Crystal & Space group & Method & Mean atomic volume [Å^3/atom] \\
\hline
GaSnSbO6 & P-31c & r2SCAN meta-GGA & 11.0 \\